crystal & symmetry & system & functional & remark & ΔE$_{sub}$ [eV] \\
\hline
PbSi$_2$C$_3$ & P3m1 & P on the Si site (PSi) (site 1 of 4), 1-in-12 replacement & AM05 & doubtful: it includes the strain energy of another functional's geometry & 1.57 \\
kesterite Ag$_2$ZnGeSe$_4$ & - & As on the Se site (AsSe), 1-in-16 replacement & GGA-PBEsol & - & 1.27 \\
RuPdAs & F-43m & P on the As site (PAs), 1-in-16 replacement & HSE & - & -0.74 \\
TaRh$_4$Al$_5$ & P4/mmm & Ge on the Al site (GeAl) (site 1 of 3), 1-in-20 replacement & r2SCAN+rVV10 & - & 1.87 \\
Cd$_3$HgTe$_4$ & Amm2 & In on the Hg site (InHg), 1-in-4 replacement & PET-OMAD-S (machine-learned potential) & - & -0.20 \\
MgCd$_4$S$_2$Se$_3$ & Cm & Cl on the S site (ClS) (next to 4 Cd), 1-in-6 replacement & r²SCAN & doubtful & 0.67 \\
FeAlGe & I4mm & Sb on the Ge site (SbGe), 1-in-9 replacement & GGA-PBEsol & - & 1.38 \\
LaCoIn$_5$ & P4/mmm & Fe on the Co site (FeCo), 1-in-4 replacement & GGA-PBEsol & - & 0.50 \\